Calculated properties

- Mg<sub>3</sub>Si<sub>2</sub> (P4<sub>3</sub>2<sub>1</sub>2), (100) facet, d<sub>slab</sub> = 5.2 Å: DFT-HSE06 vacuum work function 3.8 eV
- Fe<sub>4</sub>Pt<sub>3</sub>Pd<sub>2</sub> (C2/m), (001) facet, d<sub>slab</sub> = 7.7 Å: DFT-HSE06 (remark: doubtful: it includes the strain energy of another functional's geometry) surface energy σ 1.9 J/m^2
- ordered Ga<sub>0.25</sub>Al<sub>0.75</sub>As (Pmm2), Cd<sub>Al</sub> defect (site 1 of 2), 1 out of 12: HLE16 calculated largest energy gap near the Fermi level 1.583 eV, calculated energy of the lowest unoccupied state relative to the highest occupied state 0.000 eV [experiment: undoped Ga0.25Al0.75As (alloy, F-43m): band gap = 2.0 eV (300 K, indirect, Schottky barrier photoresponse)]
- Pb<sub>2</sub>O<sub>3</sub> (Pnma), (001) facet, d<sub>slab</sub> = 8.8 Å: HISS (remark: doubtful: it includes the strain energy of another functional's geometry) surface energy σ 0.6 J/m^2
- YScInAl (F-43m), (110) facet, d<sub>slab</sub> = 12.5 Å: DFT-PBEsol surface energy σ 1.2 J/m^2
- RbIn4I5, (100) film, about 11 Å thick ({310} on the underlying cubic axes), with Au for the outermost In: DFT-HSE06 calculated electronic band gap 2.2 eV
- ScHfAg, (001) film, about 12 Å thick ({001} on the underlying tetragonal axes), with Y for the outermost Sc: DFT (LDA) mean density of states in a window of roughly ±0.2 eV centred on E<sub>F</sub> 1.392 states/eV per atom
- LaBiO<sub>3</sub> (P2<sub>1</sub>/c), (010) facet, d<sub>slab</sub> = 9.5 Å: DFT-HSE06 CBM depth below vacuum 1.6 eV